1. SrGeH₆ [Fm3̄m]: r²SCAN-L volume per atom 16.1 Å3/atom
2. Cr₂Fe₃Ni₄ intermetallic [C2/m]: PBEsol (remark: doubtful) crystallographic density Dx 8.764 g cm⁻³, mean NN distance 2.416 angstrom, a 7.949 angstrom, lattice constant b 3.462 angstrom, c-axis length 7.437 angstrom, lattice parameter β (conventional cell) 110.3 deg
3. cubic K₃ScF₆: PBEsol computed band-gap energy 6.30 eV
4. HfWMn₄ intermetallic [F4̄3m], +4.5% uniaxial strain along [111]: AM05 computed band-gap energy 0.00 eV
5. Ni₄Al intermetallic [I4/m]: r2SCAN average DOS within approximately ±0.2 eV of the Fermi level 1.336 states/eV per atom
6. GaAl₆NAs₆ [Cm], -2.4% uniaxial strain along [100]: PBEsol (remark: doubtful) direction-averaged hole mass mh (harmonic mean) 0.381 mₑ
7. antimony arsenide [C2/c]: PET-OMAD-S (machine-learned potential) (remark: doubtful: it includes the strain energy of another functional's geometry) enthalpy of formation 0.03 eV atom⁻¹
8. C18H16N4O2 [P-1], at 2 GPa: GLLB-SC (remark: doubtful) CBM effective mass 8.00 mₑ
9. manganese monogermanide [P2₁3], spins up-up-down-down: AM05 (remark: doubtful: it includes the strain energy of another functional's geometry) energy difference ΔE with respect to the FM-initialised solution 49.66 meV per Mn atom
10. CoPt3 [Pm-3m], +1.5% uniaxial strain along [110], other dimensions held: MACE-MPA-0 (machine-learned potential) strain energy Es 3.800 meV atom⁻¹, uniaxial stress σ (positive in tension) 5.343 GPa
11. Cu₂SiSe₂S [Cmc2₁]: PBEsol enthalpy of formation -0.34 eV atom⁻¹
12. C₆H₄ClNO [P2₁], at 1 GPa: mTASK (remark: doubtful) direction-averaged hole mass mh (harmonic mean) 6.849 mₑ